First-principles data

amorphous InGaZnO4 cooled from the melt at 270 K/ps, O atom (bonded to 2 In and 1 Zn at 1.90 to 2.13 Å), quenched structure 4, no defects / HSE06 on r2SCAN geometries (remark: such values missed their lab check; a learned potential made the glass) / ¹⁷O C_Q 4.28 MHz